First-principles data

compound	symmetry	case	theory	remark	result
Mg₇Pd₂Ag	P3m1	-	optPBE-vdW	-	N(E) within ~0.2 eV of EF 0.411 states/eV per atom
ZrTeS₄	-	neutral Te-on-Zr antisite defect (TeZr) in a sheet, cell size N_atoms = 36	r²SCAN	-	ionization potential (IP) 6.28 eV
CdZn₂S₃	R3m	neutral S vacancy (VS) (next to 1 Cd and 3 Zn), 24-atom host supercell, chemical potentials taken from the elemental phases	MACE-MPA-0 (machine-learned potential)	-	formation enthalpy 3.33 eV
TiCo2Sn	P4/mmm	(110) surface, 8.7 Å film	r²SCAN	doubtful	net spin moment 0.39 Bohr magnetons per atom
PtPdAuGa	P4mm	-	HSE	-	N(E) within ~0.4 eV of EF 0.209 states/eV per atom
Rb₂MoO₂S₂	C2/c	(001) facet, thickness t = 8.4 Å	r²SCAN+SOC	-	E_vac − E_CBM 3.18 eV
Tl₂MnCl₂Br₄	I4/mmm	neutral interstitial Cl (Clᵢ), cell size N_atoms = 36	GGA-PBEsol	doubtful	cell spin magnetic moment 13 μ_B
CdSn₂Te₃	I4/mmm	-	rev-vdW-DF2	-	N(E) within ~0.4 eV of EF 0.231 states/eV per atom
Li₄Sr₄BiSb₃	I4mm	-	HSE12	-	mh* (harmonic average over directions) 0.262 m₀; G_VRH 25.39 GPa; aggregate Young's modulus Y (VRH) 61.32 GPa; highest Γ-point phonon frequency of the simulation cell 357.3 1/cm; LiSrBi–LiSrSb mixing energy (P4/nmm endmembers as reference) 1.293 meV per atom; Poisson's ratio (Hill) 0.207
PbSn₄SeTe₄	I4/mmm	(100) facet, thickness t = 8.8 Å	LAK	-	E_vac − E_CBM 3.80 eV
tin monosulfide	Amm2	Cl substituting for S (ClS) (4-fold site), substituted fraction x = 1/12	r²SCAN+rVV10	-	a-axis length 3.927 Å; cell parameter along the b axis 9.448 Å; cell parameter along the c axis 8.278 Å; ⟨dNN⟩ (dopant site, 4-fold coordination) 2.892 Å; atomic volume change ΔΩ/Ω0 -0.060 %
GeSi₂O₆	C2/c	vanadium substituting for Ge, substituted fraction x = 1/4	DSH	-	computed HOMO-LUMO energy gap ΔEHL 7.622 eV; cell spin magnetic moment 1 μ_B; maximum atom-resolved spin moment 0.982 μ_B
La₂NiRuO₆	P2₁/c	(010) facet, thickness t = 11.3 Å	HISS	doubtful: it includes the strain energy of another functional's geometry	surface energy σ 1.41 J/m²
TiTaC	R3m	neutral Ti-on-Ta antisite defect (TiTa) (site 1 of 2), cell size N_atoms = 24	GGA-PBEsol	-	N(E) within ~0.4 eV of EF 0.650 states/eV per atom
HfTa₂Nb₂	R3̄m	-	HSEsol	-	N(E) within ~0.4 eV of EF 1.098 states/eV per atom
Hf₃ZrW₄Ag₄	I4mm	-	PET-OMat-S (machine-learned potential)	-	transverse elastic wave velocity in the polycrystal 2.092 km/s; Debye temperature ΘD from the average sound velocity 265.4 K